DFT results

HISS run on an N dangling bond (backed by two Si) with added H near the interface of SiO2 on Si3N4 (model 2), 5.1 Å into the amorphous Si3N4 from interface 1 (remark: one site in one model; shallow levels aren't counted; a lower structure may be missing) finished: thermodynamically stable charge state for all Fermi levels in the gap of amorphous Si3N4 = 0.00 e